Calculations on an O atom (bonded to 2 Zr at 2.13 to 2.31 Å and 2 Hf at 2.17 to 2.30 Å; 3.5 Å from the defect's centre; 4.1 Å into the orthorhombic Hf0.5Zr0.5O2 from the electrode's outer plane that the polarization points away from) at interstitial H (1.5 Å into the orthorhombic Hf0.5Zr0.5O2 from the electrode's outer plane that the polarization points away from) in a stack of orthorhombic Hf0.5Zr0.5O2 between W(001) electrodes with LAK ΔSCF on r²SCAN geometries (remark: atoms' shifts narrowly missed their lab check; one small model of the interface) yield an E_B(O 1s, with defect) − E_B(O 1s, same atom without defect) of 0.03 eV. With PBEsol, we obtain for the band of the antisymmetric deformation of CH3 bonded to N (the lower in wavenumber of 2 such; 2 modes per cell) at the reacting site before the step NMe2* → NMe* + CH3* (earlier: NMe2 is adsorbed alone) on bare Mo(110) (1.1 nm² cell) (remark: such values missed their lab check in r2SCAN+rVV10) an intensity-weighted average harmonic wavenumber of 1299 1/cm. With DD-r²SCAN, we obtain for S substituting for As neighboring a H interstitial in GaAs (lowest-energy configuration for each charge state) a lowest principal value of the force dipole tensor at defect charge q = 0 (positive when it dilates the crystal) of 0.4 eV, an intermediate principal elastic dipole component, charge 0 (sign convention: positive = expansive) of 0.4 eV and a largest eigenvalue of the defect force-dipole tensor at charge 0 (positive when the defect expands the lattice) of 3.7 eV. Calculations on H interstitial in amorphous Al-Sn-Zn-O (Al:Sn:Zn = 1:2:4) (charge state 0, H bonded to two Zn atoms (1.75 and 1.77 Å), closest O 2.38 Å away from H) with r²SCAN (remark: a learned potential made the glass) yield a H Bader charge of -0.20 e. With PBEsol, we obtain for the band of the symmetric N-H stretch of NH2 bonded to Si (2 modes per cell) at the reacting site before the step N-H* + SiMe3(NMe2) → N-SiMe3* + HNMe2 on amorphous Si3N4 surface terminated with 4.3 NH2 and 4.3 NH groups per nm² (A_cell = 1.2 nm²) (remark: one small patch, and a learned potential made the glass) a mean bond length ⟨r⟩ of the stretching bonds of 1.024 Å. Calculations on a Cl atom (in Cl3Ge; bonded to Ge, and to Hf of the surface; one of 2 alike) of reacted GeCl4 (split into Cl3Ge (on Hf and O) and Cl (on Hf)) on hydroxylated monoclinic HfO2(-111), with 2.3 terminal OH and 2.3 bridging OH per nm² (coverage 0.76 per nm²) with r²SCAN on r²SCAN+rVV10 geometries (remark: other products may be lower) yield a ground-state q_Bader(Cl) of -0.59 e, a Bader atomic charge q(Cl) in the core-hole final state, hole charge counted of 0.06 e, a Bader electrons gained by the adsorbate upon core-hole creation (overestimates the charge transfer) of 0.26 and an initial-state ΔBE(Cl 2p3/2) range across like atoms (max − min) of 0.30 eV. With LAK on r²SCAN geometries, we obtain for an O atom (bonded to 3 In; to 2 In and 2 Zn without the defect; 3.66 Å from the defect) at interstitial H (charge -1; as a hydroxyl; nearest metals Zn at 2.4 Å, Zn at 2.5 Å, In at 2.7 Å, In at 2.8 Å and In at 3.0 Å) in amorphous In-Zn-O with In:Zn = 2:1 (remark: such values missed their lab check; a learned potential made the glass; metals trap two of the electrons, and in HSE06 such forms are almost never as stable as charge +1; includes a lasting rearrangement of the glass) a ¹⁷O quadrupole coupling C_Q (eQV_zz/h) of 3.54 MHz. With r²SCAN+rVV10, we obtain for an SnS-type monolayer of Sn2SeTe (Sn and Se above, Sn and Te below) (optimized after seeding polar displacements) (remark: not checked against measurements) a shortest Sn–Se bond length for 5-coordinate Sn of 2.69 Å, a max d(Sn-Se) for CN(Sn) = 5 of 3.54 Å, a shortest Sn–Te bond length for 5-coordinate Sn of 2.91 Å and a max d(Sn-Te) for CN(Sn) = 5 of 3.33 Å. With r²SCAN-D4/SMD//B3LYP-D4, we obtain for the aqueous cleavage of the Ge-Si bond of Ge(SiH3)(OH)2-SiH3 (a cluster model of SiGe) by HF (6 further explicit waters, etchant at 1 mol/L, associative path) (remark: this method missed its lab check) a Gibbs free energy of the reactant complex relative to the separated reactants at 25 °C of 8.5 kJ/mol, a first transition-state free energy referenced to the reactants at infinite separation (germanium–fluorine bond formation, 25 °C) of 44.1 kJ/mol, a relative Gibbs energy of intermediate 1 (adduct, 25 °C, separated reactants = 0) of 35.9 kJ/mol, a Gibbs energy of the Ge–Si cleavage transition state (TS2) at 25 °C measured from the reactants at infinite separation of 137.1 kJ/mol, a Gibbs free energy of the second intermediate (bond cleaved, new group on the central atom) relative to the separated reactants at 25 °C of 129.0 kJ/mol and a Gibbs free energy change at 25 °C from the separated reactants to the third transition state (2 H transfers) of 128.7 kJ/mol. Calculations on a C atom (bonded to H, 2 C and Zr; one of 5 alike) of intact adsorbed ZrCp(NMe2)3 on amorphous Al2O3 with 7.2 OH groups/nm² (surface concentration Γ = 0.45 nm⁻²) with r²SCAN on r²SCAN+rVV10 geometries (remark: one small patch, and a learned potential made the glass; the surface is metastable, as it has a lower form; at best metastable, as a reacted form is lower; a bond of the surface opens) yield a ground-state q_Bader(C) of -0.14 e, a Bader atomic charge q(C) in the core-hole final state, hole charge counted of -1.28 e, a Bader electrons gained by the adsorbate upon core-hole creation (overestimates the charge transfer) of 0.08 and an initial-state ΔBE(C 1s) range across like atoms (max − min) of 0.20 eV. With r²SCAN, we obtain for F substituting for O neighboring a H interstitial in ZnO (total spin moment of 1 μB in the +1 charge state and 0 μB in the 0 charge state) (remark: one charge is never the lowest (negative U); the pair isn't bound at some charges; this method missed its lab check) a donor level (+1/0) above E_v of 0.35 eV and a donor ionization energy (+1/0) of 0.91 eV. With r²SCAN, we obtain for Sc on Al's site next to interstitial N in wurtzite AlN (P63mc) (in its lowest form at each charge) (remark: not checked against measurements) an acceptor ionization energy (0/-1) of 2.04 eV, a pressure coefficient of ε(0/-1) − E_V of 4 meV/GPa and a pressure derivative of the (0/-1) level depth below the conduction-band minimum of 38 meV/GPa. Calculations on a free-standing 0.43 nm diameter [110] nanowire of Mo3Si (Pm-3n) (7 atoms per repeat, as Mo5Si2, 300 K, current along the wire) with RPBE on rescaled r²SCAN geometries (remark: not checked against measurements; functionals differ widely on its moments) yield a ballistic electrical conductance for a chemical potential shift of -0.2 eV of 0.0388 G₀, a ballistic electrical conductance for a chemical potential shift of -0.1 eV of 0.0008 G₀, a ballistic electrical conductance for a chemical potential shift of +0.1 eV of 0.0009 G₀ and a ballistic electrical conductance for a chemical potential shift of +0.2 eV of 0.0408 G₀. Calculations on a vacuum-separated ZrO2 (010) slab containing 6 cation planes and constructed from the non-centrosymmetric orthorhombic structure (space group Pca2_1) (polar axis along c, 4 H2O adsorbed on each surface per 27 Å² cell) with r²SCAN+rVV10 (remark: not checked against measurements) yield an ECN of cation layer 1 from each surface, averaged over the two sides of 6.8, an ECN of cation layer 2 from each surface, averaged over the two sides of 6.8 and an ECN of cation layer 3 from each surface, averaged over the two sides of 6.8. With rev-vdW-DF2 on r²SCAN+rVV10 geometries, we obtain for the reaction Si-C + HBr → Si-Br + H-C of one molecule with one Si-C bond in OSG network (SiCOH) of composition Si32C16O48H32 whose bridging units are 25% CH2 (one bond selected for low E_TS, r = 1.87 Å, θ(Si–C–X) = 108°/108°/120°, nearest neighbors of attacked Si: 2 O and 2 C, of leaving C: 2 H and 2 Si) (remark: the same calculation in r2SCAN+rVV10 missed its lab check on reaction energies; the glass is a bond-switching model) a Δ_rE relative to the infinitely separated molecule and glass, negative if exoergic of 0.05 eV. Calculations on Ti on Mg's site next to interstitial H in MgO (Fm-3m) (charge +1, C3v symmetry, local vibrational mode: the 2nd highest of 2, 2-fold degenerate) with r²SCAN yield a H→D isotope shift of the defect's harmonic vibrational frequency of -410.0 1/cm and a ratio of harmonic wavenumbers before and after replacing the H atom in the defect with deuterium of 1.382. Calculations on SiI3 adsorbed on the (010) surface of NiSi with mixed Ni/Si termination (lattice parameters b < a < c) with rev-vdW-DF2 (remark: an adsorbate has partly split; some starts fell apart, so it may be short-lived) yield a net atoms-in-molecules (AIM) charge of the adsorbate of -0.46 e, an adsorption-induced work function change at a coverage of one adsorbate per 1.16 nm² of -0.18 eV and a harmonic ν_max of the adsorbate of 265 1/cm. With HSE06 ΔSCF on r²SCAN geometries, we obtain for a Ga atom (neighbours O at 1.85, 1.88 and 1.88 Å; H at 1.66 Å; nearest metal Ga at 2.97 Å; 1.66 Å from the defect) at an O vacancy holding two H (charge 0; as two H on metals; the missing O was bonded to 3 Ga; nearest metals Ga at 1.8 Å, Ga at 1.9 Å, Ga at 2.0 Å, Ga at 2.8 Å and Ga at 3.2 Å) in a-Ga2O3 (remark: not checked against measurements; a learned potential made the glass) a ΔE_B(Ga 2p) with respect to the pristine-film Ga average of 0.09 eV. With LAK on r²SCAN geometries, we obtain for an O atom (bonded to 1 In, 1 Ga and 1 Zn; 3.31 Å from the defect) at an O vacancy (charge 0; the missing O was bonded to 1 In, 1 Ga and 2 Zn; nearest metals In at 1.5 Å, Zn at 1.8 Å, Ga at 2.0 Å, Zn at 2.5 Å and Ga at 3.6 Å) in a-InGaZnO (In:Ga:Zn = 1:3:2) (remark: such values missed their lab check; a learned potential made the glass) a ¹⁷O quadrupole coupling C_Q (eQV_zz/h) of 4.93 MHz. Calculations on the aqueous cleavage of the Ti-N bond of Ti(OOH)(OH)2-NHTi(OH)3 (a cluster model of titanium nitride in peroxide) by HF (3 additional explicit water molecules, 1 M etchant, pathway in which the metal first binds the incoming group) with ωB97M-V/C-PCM//B3LYP-D4 (remark: this method missed its lab check; the change with temperature is unreliable; the metal has fewer neighbors than in many solids, so may react far more easily than its film; the metal may hold too few waters; ωB97M-V's barriers on metals are below measured ones; forms with a further bridge, which can be much lower, were left out) yield a log10 of the Eyring rate constant per bond (s⁻¹) at 80 °C and 1 M etchant of 10.3. Calculations on F⁻ attack on a Sn(OH)3-OSn(OH)3 cluster representing SnO2 with Sn–O bond rupture in aqueous medium (no further explicit waters, etchant at 1 mol/L, an alternative to the lowest path found, a path on which the metal first binds the new group) with PBE0-D3(BJ)/SMD//B3LYP-D4 (remark: this method missed its lab check; the metal has fewer neighbors than in many solids, so may react far more easily than its film; the metal may hold too few waters; with so few waters the barrier may be far off; ωB97M-V's barriers on metals are below measured ones; forms with a further bridge, which can be much lower, were left out) yield a Gibbs free energy barrier at 25 °C (largest rise from the reactants or any preceding minimum) of 103.0 kJ/mol. With rev-vdW-DF2, we obtain for the reaction Ni(CH3)Cl* + H* → NiCl* + CH4* on Al-terminated Ni2Al3(10-11) (remark: this method missed its lab check; the saddle is only one stage's, and another may be higher; DFT didn't follow the whole path) an activation energy relative to the separately adsorbed reactants of 1.13 eV. Calculations on an O atom (neighbours Zn at 1.91 Å (which has 4 O), Zn at 2.00 Å (4 O), Zn at 2.01 Å (4 O), In at 2.13 Å (4 O); 2.89 Å from the defect) at an O vacancy (charge 0; the missing O was bonded to 1 In and 2 Zn; nearest metals Zn at 1.4 Å, Zn at 1.7 Å, In at 1.9 Å, Zn at 3.4 Å and Zn at 3.5 Å) in amorphous In-Zn oxide (In:Zn = 1:1) with HSE06 on r²SCAN geometries (remark: such values missed their lab check; a learned potential made the glass) yield a ¹⁷O quadrupole coupling C_Q (eQV_zz/h) of -1.66 MHz and a η (EFG) of 0.42. With r²SCAN-D4/SMD//B3LYP-D4, we obtain for aqueous-phase Si–Si bond scission by water (aided by NH3) in the SiH2(OH)-SiH3 cluster model of Si (3 additional explicit water molecules, 1 M etchant, associative mechanism) (remark: this method missed its lab check) a Gibbs free energy barrier at 25 °C (largest rise from the reactants or any preceding minimum) of 51.0 kJ/mol and a log10 of the Eyring rate constant per bond (s⁻¹) at 25 °C and 1 M etchant of 3.9.